Task: estimate the r2SCAN+rVV10 result for Cs2NiPo2 (Immm) (remark: doubtful: it includes the strain energy of another functional's geometry).
Answer: E_f -0.63 eV/atom